First-principles data

| Formula | System | Theory | Remark | Result |
|---|---|---|---|---|
| the reaction cyclo[CCHCHCHCH]* → CHCHCHCHC* on Mo(321) | - | RPBE//rev-vdW-DF2 | the barrier may be far too high, as the path may not begin at the reactant's lowest pose | activation barrier from the adsorbed reactant 1.59 eV |
| reaction CH3C(CH3)CHC(CH3)CH3* → Hdmpd* + H* on Ru(10-11) | Hdmpd: 2,4-dimethyl-1,3-pentadiene | optB88-vdW//rev-vdW-DF2 | the same calculation in rev-vdW-DF2 missed its lab check | activation barrier from the adsorbed reactant 0.13 eV |
| the reaction CH3CH* → CH3C* + H* on Al/Co-terminated CoAl(110) | - | r2SCAN+rVV10//rev-vdW-DF2 | the same calculation in rev-vdW-DF2 missed its lab check; the slab's lower magnetic state isn't used | activation barrier from the adsorbed reactant 0.01 eV |
| decomposition of adsorbed SiH$_2$F$_2$ to adsorbed SiHF$_2$ and adsorbed H on the silicon-terminated (10-11) face of hexagonal MoSi$_2$ | - | optB88-vdW//rev-vdW-DF2 | the same calculation in rev-vdW-DF2 missed its lab check; the saddle is mainly another motion than the bond's breaking | activation barrier from the adsorbed reactant 0.33 eV; energy of the transition state relative to the gas-phase reactant 0.02 eV |
| CH$_2$CH* → CH$_2$* + CH* on Ir(111) | - | RPBE//rev-vdW-DF2 | - | activation barrier from the adsorbed reactant 1.18 eV |
| C$_2$H$_2$* → CHC* + H* on Rh(111) precovered with 4.0 CH$_3$C/nm² | slab cell with a surface area of 1.01 nm² | optB88-vdW//rev-vdW-DF2 | the same calculation in rev-vdW-DF2 missed its lab check on clean surfaces' barriers | activation barrier from the adsorbed reactant 1.09 eV; reverse activation barrier from the separately adsorbed products 0.72 eV; energy of the transition state less that on the clean surface, both relative to the gas 0.13 eV |